Calculated properties

crystal & space group & case & theory & remark & result \\
\hline
ThHf2O6 & P21/c & (21-1) surface & band alignment (HSE06, as a correction to r²SCAN) & - & E$_{CBM}$ − E$_{CBM}$(GaN) at the HSE06 level 1.07 eV; valence-band discontinuity ΔE$_v$ seen by holes from GaN (HSE06 hybrid functional) 1.49 eV; HSE06 barrier min(Φ$_e$, Φ$_h$) for injection from GaN at the most stable surface 1.07 eV \\
Hf2ZrO6 & P42/nmc & (102) surface, against: GaN & band alignment (HSE06, as a correction to r²SCAN) & about 0.6 eV less on a face of like energy & E$_{CBM}$ − E$_{CBM}$(GaN) at the HSE06 level 1.61 eV \\